Crystal & Space group & System & Theory & Remark & Specific surface energy [J m⁻²] \\
\hline
Ag2PbBeS4 & I-4 & (213) surface & r2SCAN+rVV10 & may be polar & 0.59 \\
IrSiSe3 & R-3 & (0001) surface & r2SCAN+rVV10 & - & 0.18 \\
NaAgGaAlO4 & Pc & (011) surface & r2SCAN & may be polar & 1.18 \\
LiAgZn4Al2O8 & Pc & (100) surface & r2SCAN & - & 1.06 \\